Simulation summary

GeSi₂N₄ in #6, +2% biaxial strain in the (001) plane by vdW-DF-cx → hole effective mass (harmonic mean over directions) 1.108 m_0
GeSe, isolated sheet, on the lattice of GeS by PBEsol (remark: without LO-TO splitting) → highest optical phonon frequency at Γ 222 1/cm